Computed values

According to revPBE, NiFe (Pm-3m) (at 5 GPa) has a density of states within about 0.2 eV of the Fermi level of 1.542 states/eV per atom, a spin polarisation near the Fermi level of -81.40 % and a largest spin moment on one atom of 2.802 μB. In the lab, Fe0.5Ni0.5 (alloy, Fm-3m) at ambient pressure shows an ordered moment of 2.54 μB (single crystal, for Fe, 300 K, disordered, neutron scattering).
According to r2SCAN+rVV10, dicobalt silicide (No. 194) has a density of states within about 0.2 eV of the Fermi level of 0.749 states/eV per atom.
According to HSE06@PBE, HfBaO₂F₂ (No. 160) has a calculated band gap of 6.39 eV.
At the PET-OMat-S (machine-learned potential) level, Ga₅N₂As₃ (No. 5) shows a volume of 18.0 Å³ per atom.